First-principles data

Q: What does scalar-relativistic r²SCAN give for a free pair of neutral argon and mercury atoms (lowest electronic state found, relative to the separate atoms) (remark: not checked against measurements)?
A: The interaction energy at a separation of 1.3 Å is 49.76 eV, the interaction energy at a separation of 1.4 Å is 34.31 eV, the interaction energy at a separation of 1.5 Å is 23.85 eV, the interaction energy at a separation of 1.6 Å is 16.73 eV, the interaction energy at a separation of 1.8 Å is 8.471 eV and the interaction energy at a separation of 2 Å is 4.422 eV.

Task: estimate the r2SCAN result for single hydrogen atom at an oxygen vacancy site in amorphous In-Ga-Zn oxide, cation ratio In:Ga:Zn = 2:1:1 (charge +1, with H bonded to In at 1.88 Å, In at 2.19 Å, and 2.73 Å from the nearest O) (remark: a learned potential made the glass; this method's wavenumbers just missed their lab check).
Answer: top harmonic frequency among the H vibrations 1334 cm-1 and Bader charge on H -0.49 e